DFT results

V11Ir in Immm, (001) surface, 18.7 Å film | r2SCAN+SOC | work function: 4.85 eV
thallium tin trichloride (TlSnCl3) in P-1, triclinic, Bi-for-Sn substitution (Bi_Sn), substitution level 1/6 | DD-PBE0 (remark: doubtful) | calculated widest gap near the Fermi level: 2.009 eV
Hf3Ir3Co3AlIn2 in Imm2, orthorhombic | r2SCAN meta-GGA | density: 13.54 g/cm³ | mean distance to the nearest neighbour: 2.684 Å | lattice constant a: 4.464 Å | lattice constant b: 13.40 Å | lattice constant c: 6.336 Å | mean distance from Al to its 8 nearest neighbours: 2.666 Å
Hg4S3Se in Pmn2_1, orthorhombic | r2SCAN meta-GGA | volume: 27.0 Å³ per atom
Ti2SiAsTe2 in P-4m2, tetragonal | DFT-LDA | formation energy: -0.71 eV per atom
SrCa2Au3 in P4/mmm | PET-MAD-S 1.6 (machine-learned potential) (remark: without LO-TO splitting) | highest zone-center phonon frequency: 202 cm⁻¹
NaCuTiF6 (sodium copper titanium fluoride) in P312, trigonal | HSE06 hybrid DFT | median energy of the optical transitions: 10.30 eV
Y6Sb5Se in C2/m, monoclinic | r2SCAN+SOC | density of states within about 0.4 eV of the Fermi level: 0.197 states/eV per atom
lisiguangite (CuPtBiS3), (001) surface plane, film 18.7 angstroms in thickness | r2SCAN meta-GGA | calculated smallest direct gap: 0.780 eV
Ir4NiCuGa2 in P4/mmm, neutral Ni-on-Ga antisite (site 2 of 2), 32-atom cell | r2SCAN meta-GGA | density of states within about 0.4 eV of the Fermi level: 0.658 states/eV per atom | spin polarisation near the Fermi level: -19.91 % | net spin moment of the cell: 10.96 μB | largest spin moment on one atom: 1.143 μB
Ta4WC2N3 in Cm, monoclinic, neutral vacancy on the N sublattice (V_N) (site 2 of 3), 30-atom simulation cell, with respect to the elemental phases | HSE06 hybrid DFT (remark: doubtful: it includes the strain energy of another functional's geometry) | formation energy: 3.75 eV
Y2Cu3Zn4Al intermetallic in P-4m2, tetragonal, Pb-for-Al substitution (Pb_Al), substitution level 1/4 | PET-OMAD-S (machine-learned potential) | substitution energy: 0.76 eV
Ca2RhGeSn in C2/m, monoclinic | r2SCAN+D3(BJ) | calculated band gap: 0.00 eV
Mn2FeGeN in I4/mcm, tetragonal, Sn-for-Ge substitution (Sn_Ge), substitution level 1/8 | SevenNet-0 (machine-learned potential) | substitution energy: 0.39 eV
B2 VRu in Pm-3m, cubic, Ni-for-vanadium substitution (Ni_V), substitution level 1/16 | HSEsol (remark: doubtful: the cell isn't fully relaxed) | density of states within about 0.4 eV of the Fermi level: 0.799 states/eV per atom
Ti5IrGa2 intermetallic in I4/mmm, tetragonal | MS1 | density of states within about 0.2 eV of the Fermi level: 0.637 states/eV per atom